DFT results

The band of the Ru-O stretch of OH bonded to Ru (mixed with the Ru-O stretch of O bonded to Ru and Si; one mode per cell) at the reacting site after the step O-Ru(C5H5)* + H2O + H2O → O-Ru(OH)* + CpH + H2O (earlier: RuCp2 binds at O-H and loses Cp as CpH) on OH-terminated α-cristobalite SiO₂(101) with 4.9 single Si-OH groups per nm² (1.6 nm² surface cell) was studied in r²SCAN+rVV10 (remark: the product may have lower forms), where its mean length of the stretching bonds equals 1.947 Å and its Cartesian force constant between the bond's two atoms (along the bond) equals 16.4 eV/Å².